Calculated properties

According to r²SCAN+rVV10, a C atom (in CH3; bonded to 3 H, and to Si of the surface) of reacted AlMe2Cl (split into CH3AlCl2 (with Cl from the slab, on Cl) and CH3 (on Si)) on α-cristobalite SiO2(101) with 4.9 Cl per nm² (coverage 0.61 per nm²) (remark: other products may be lower) has a C–H bond length of 1.09 Å, a carbon–silicon bond distance to the surface of 1.83 Å and a z coordinate relative to the highest non-hydrogen atom of the slab without adsorbate of -0.6 Å.

At the r²SCAN+rVV10 level, a C atom (bonded to 2 H, O and C; one of 5 alike) of intact adsorbed Nb(OEt)5 on hydroxylated alpha-phase Al2O3 (0001) with 15.3 × 10¹⁴ bridging OH groups per cm² (coverage 0.73 × 10¹⁴ cm⁻²) shows a C–H bond length of 1.10 Å, a C–O bond length of 1.41 Å, a r(C-C) of 1.52 Å and a z coordinate relative to the highest non-hydrogen atom of the slab without adsorbate of 3.3 Å.